- Ba$_2$Ta$_6$O$_{15}$(SeO$_3$)$_2$ (space group C2/m): DFT-r2SCAN rms displacement at 298 K (Se, a) 0.075 Å, rms displacement at 298 K (Se, b) 0.075 Å, rms displacement at 298 K (Se, c) 0.071 Å, rms displacement at 298 K (O, a) 0.102 Å, rms displacement at 298 K (O, b) 0.103 Å, rms displacement at 298 K (O, c) 0.101 Å
- Ca$_2$BeGe$_2$O$_7$ (space group P-42$_1$m): DFT-r2SCAN rms displacement at 298 K (Ca, c) 0.098 Å, rms displacement at 298 K (Ca, perpendicular to c) 0.113 Å, rms displacement at 298 K (Be, c) 0.094 Å, rms displacement at 298 K (Be, perpendicular to c) 0.094 Å, rms displacement at 298 K (Ge, c) 0.069 Å, rms displacement at 298 K (Ge, perpendicular to c) 0.081 Å
- B1 cerium phosphide: r2SCAN+rVV10 strongest Raman line efficiency 0 ×10⁻⁹ per cm per sr, total Raman efficiency 0 ×10⁻⁹ per cm per sr
- BaAl$_4$O$_7$ (space group Pmn2$_1$): DFT-r2SCAN elastic constant (C11) 107 GPa, elastic constant (C12) 22.0 GPa, elastic constant (C13) 12.5 GPa, elastic constant (C22) 106 GPa, elastic constant (C23) 14.6 GPa, elastic constant (C33) 108 GPa
- normal spinel Mg2TiO4 (space group Fd-3m): DFT-HSE06 electronic permittivity 3.42, refractive index 1.85, birefringence 0.000, reflectance below the gap 0.089, electronic polarisability 7.84 Å³ per formula unit [observed: refractive index 1.959 (cubic, at 589 nm)]
- CuAlP$_2$S$_6$ (space group R3): DFT-r2SCAN (remark: signs depend on the cell's orientation) second-harmonic coefficient (d22) -6.67 pm/V, second-harmonic coefficient (d11) 2.93 pm/V, second-harmonic coefficient (d33) -2.33 pm/V, second-harmonic coefficient (d31) 0.31 pm/V
- TlHoSe$_2$ (space group R-3m), p-type conduction: DFT-HSE06 Seebeck coefficient at 300 K (doping 1e+18 per cm³) 331 μV/K, Seebeck coefficient at 300 K (doping 1e+19 per cm³) 150 μV/K, Seebeck coefficient at 300 K (doping 1e+20 per cm³) 43 μV/K
- rhodium monoboride (space group P6$_3$/mmc), p-type conduction: r2SCAN+SOC (remark: The undoped crystal's own electrons and holes change the coefficient by 10 μV/K or more up to 10²¹ per cm³ at 300 K, up to 10²¹ at 600 K and up to 10²¹ at 900 K, and the second set's often at heavier doping and lower temperature too. Those values hang on the overlap, and on giving electrons and holes the same relaxation time. r2SCAN can close a real gap. HSE06 gives these bands no gap) Seebeck coefficient at 300 K (doping 1e+18 per cm³) 0 μV/K, Seebeck coefficient at 300 K (doping 1e+19 per cm³) 0 μV/K, Seebeck coefficient at 300 K (doping 1e+20 per cm³) 0 μV/K, Seebeck coefficient at 300 K (doping 1e+21 per cm³) 0 μV/K